Calculated properties

DFT (r2SCAN) predicts that CuCdGaS₃ (Cm, no. 8) has a formation enthalpy of -0.74 eV atom⁻¹.

hybrid DFT (HSE06) predicts that a neutral native La interstitial (Laᵢ) in La₂Pt₃AuAl₄ (P4̄m2, no. 115) (40-atom supercell, referenced to the pure elements) (remark: doubtful: it includes the strain energy of another functional's geometry) has a formation enthalpy of 1.57 eV.

DFT (r2SCAN) predicts that a Ca atom occupying a Hg lattice site (Ca_Hg) in zinc blende HgSe (site fraction 1/16) has a length of lattice vector a of 6.207 angstrom, an average distance from the dopant site to its 4 nearest neighbors of 2.823 angstrom and a lattice volume change on a per-atom basis of 1.161 %.

DFT (r2SCAN) predicts that the (100) surface of TiNbCN (C2/m) (8.7 Å film) has a surface energy γ of 1.54 J/m^2.

hybrid DFT (HSE06) predicts that a (101)-oriented Ca₄PtAu surface (P4/mmm, no. 123) (8.1 Å slab) has a calculated Eg of 0.00 eV.

GAM gives the (010) surface of Ti2Se3 (P21/m) (8.8 Å film) a calculated Eg of 0.00 eV.

TM gives Fe6IrAl (C2/m) a magnetic moment per atom of 1.95 μB/atom.

DFT (r2SCAN) predicts that a La atom occupying a Sr lattice site (La_Sr) (14-fold site) in Sr₅Bi₃ (P6₃/mcm, no. 193) (site fraction 1/20) (remark: doubtful: a missing or small moment may come from starting with too little spin, or none) has a substitution energy E_sub of 0.36 eV.

SevenNet-0 (machine-learned potential) gives a neutral O vacancy (V_O) (next to 2 Ta) in K₃ScTa₂O₉ (P3̄m1, no. 164) (30-atom supercell, referenced to the pure elements) a formation enthalpy of -0.48 eV.

hybrid DFT (HSE06) gives the (110) surface of Y2ZnAl (P4/mmm) (10.0 Å film) a calculated Eg of 0.00 eV.

PET-OMat-S (machine-learned potential) predicts that a neutral Si vacancy in GeSi4 (I41/a) (40-atom cell, Si-rich) has a formation enthalpy of 3.34 eV.

LAK gives a Nb atom occupying a Pt lattice site (Nb_Pt) in PtS (P4₂/mmc, no. 131) (site fraction 1/16) (remark: doubtful: it includes the strain energy of another functional's geometry) a substitution energy E_sub of 1.15 eV.